Calculated properties

Q: What does GGA-PBEsol give for Si substituting for Sb in Al3As2Sb (Imm2) (1 in 5)?
A: The lattice constant a is 4.043 Å, the b-axis lattice constant is 12.37 Å, the c-axis length is 5.869 Å, the average distance from the impurity site to the 4 nearest atoms is 2.452 Å and the relative variation of the volume per atom is -1.641 %.

Task: estimate the revPBE+D3(BJ) result for a Br-on-S substitution (Br_S) (site 2 of 2) in α-sodium disulfide (Br doping level: 5.56%) (remark: doubtful).
Answer: net μ_spin per cell 0.227 μ_B and largest local magnetic moment (spin contribution) 0.042 μ_B